monoclinic Sn4S2TeSe in Pm | LDA | ΔH_f: -0.38 eV/atom
trigonal CaZn2P2 in P-3m1, biaxially strained by -1.5% in the (11-20) plane | PBEsol (remark: doubtful) | ε_s: 18.5
orthorhombic HfWTi2O8 in Pmm2, ε_biax = +1.5% in the (001) plane, all other strains zero | PBEsol | ⟨d_NN⟩: 1.894 Å | shortest Ti–X distance (X in the first shell): 1.800 Å | maximum first-shell Ti–neighbour separation r_max: 2.059 Å
orthorhombic Pd5IrGeSi2 in Amm2, biaxially strained by -1.5% in the (010) plane | PBE | near-Fermi-level density of states (DOS, window half-width ≈ 0.2 eV): 0.367 states/eV per atom | energy relative to the unstrained structure: 1.753 meV atom⁻¹ | mean in-plane stress σ_∥ (positive = tensile): -1.320 GPa
trigonal In3P2As in P3m1 | LDA (remark: doubtful: the gap is so narrow that the bands may be crossed or inverted) | theoretical bandgap: 0.10 eV
trigonal TiPbS2Se2 in P3m1, ε_biax = +1.5% in the (0001) plane, all other strains zero | rev-vdW-DF2 | theoretical bandgap: 0.00 eV
rhombohedral PtAu in R-3m | PBE | lattice constant a: 2.856 Å | lattice constant c: 14.27 Å | theoretical density: 19.37 g/cm3 | ⟨d_NN⟩: 2.856 Å | shortest Au nearest-neighbor distance: 2.856 Å
LaScBr4Cl2 in Pm, +1.5% uniaxial strain along [001], other dimensions held | LDA | m_e*: 1.76 m_e
monoclinic CaCdI4 in P2/m | PBE+D3(BJ) | lattice constant a: 6.901 Å | unit cell dimension b: 4.324 Å | lattice constant c: 7.509 Å | theoretical density: 4.892 g/cm3 | ⟨d_NN⟩: 3.037 Å | interaxial angle β in the conventional cell: 90.32 deg
GaAlP2 in P3m1 | GFN1-xTB (tight binding) | minimum optical phonon frequency ω_min at the Γ point (imaginary modes negative): 63.53 1/cm
monoclinic In4Al2As5Sb in Cm, biaxially strained by +1% in the (100) plane | HSE06 | theoretical bandgap: 0.86 eV
tetragonal RuCoTiSi6 in I4mm | PET-OMat-S (machine-learned potential) (remark: without LO-TO splitting) | ω_max(Γ): 404 1/cm
tetragonal LaScSn in I4/mmm | PBEsol | atomic volume: 28.4 Å³/atom
cubic SrO in Fm-3m, constrained to the BaO lattice | LDA | hole conductivity effective mass (directional harmonic mean): 0.847 m_e
monoclinic ordered Ga0.75Al0.25N in Pm, biaxially strained by -2.25% in the (001) plane | PBEsol | energy relative to the unstrained structure: 14.27 meV atom⁻¹ | mean in-plane stress σ_∥ (positive = tensile): -9.165 GPa
Zn2NBr, 2D slab | HSE06@PBE | theoretical direct band gap: 1.794 eV